Task: estimate the r2SCAN+D3(BJ) result for an ultrathin sheet of In2S3 (two monolayers stacked with a 180° twist, sulfur above sulfur).
Answer: ionisation energy 7.17 eV

Q: What does rSCAN give for a sheet of PtO2 (two layers, parallel, O over O)?
A: The ionisation energy is 7.38 eV.

Q: What does r²SCAN give for an ultrathin sheet of MoSSe (bilayer, 0° twist, S atop Se) (remark: doubtful)?
A: The ionisation energy is 4.76 eV.

Task: estimate the HSEsol result for a sheet of SnS2 (two layers, turned 180°, S over S).
Answer: ionisation energy 7.37 eV